Simulation summary

According to DFT (PBEsol), the (100) surface of Ru5Rh in C2/m, No. 12 (4.7 Å film) has a WF of 4.7 eV.
According to HSE06 hybrid DFT, the (100) surface of WRu4Al3 in I4/mmm, No. 139 (6.4 Å film) has a WF of 4.8 eV.
According to r²SCAN+rVV10, the (111) surface of La6NiSn2 in Fm-3m, No. 225 (17.6 Å film) has a WF of 2.8 eV.
At the DFT (PBEsol) level, the (100) surface of CrAu8 in I4/mmm, No. 139 (8.6 Å film) shows a WF of 5.1 eV.
At the DFT (PBEsol) level, a (001) slab of LuSn2 (about 8 Å thick) shows a WF of 4.0 eV.
At the BEEF-vdW level, a (100) slab of Zr2PdNi2 (about 10 Å thick (on the ordered crystal's own axes)) shows a WF of 3.9 eV.
At the r2SCAN meta-GGA level, the (100) surface of AuAg2SiSe4 in I-42m, No. 121 (14.4 Å film) shows a WF of 5.9 eV.
At the DFT (PBEsol) level, the (11-20) surface of Sc2SbTe in P63/mmc (4.1 Å film) shows a WF of 4.3 eV.
According to r2SCAN meta-GGA, the (110) surface of CoNiCuAl in F-43m, No. 216 (4.0 Å film) (remark: doubtful) has a WF of 4.6 eV.
According to DFT (PBEsol), the (110) surface of Sr4Cu2Al3 in C2/m (11.7 Å film) has a WF of 2.5 eV.
According to DFT (PBEsol), the (010) surface of ScMoB2 in Amm2, No. 38 (4.9 Å film) has a WF of 3.6 eV.
According to DFT (PBEsol), the (101) surface of Nb5W4Al in P4/mmm, No. 123 (12.7 Å film) has a WF of 4.0 eV.
At the DFT (PBEsol) level, a (11-20) film of Zr3O (about 11 Å thick, with Ti for the outermost Zr) shows a WF of 3.3 eV.
At the HSE06 hybrid DFT level, the (100) surface of Y2Cu2O5 in C2/m, No. 12 (22.9 Å film) (remark: doubtful) shows a WF of 4.9 eV.
According to WC, the (001) surface of Nb2WMo6 in C2/m, No. 12 (9.8 Å film) has a WF of 3.4 eV.
At the r2SCAN meta-GGA level, the (110) surface of TiRh4Al5 in P4/mmm, No. 123 (8.3 Å film) shows a WF of 4.7 eV.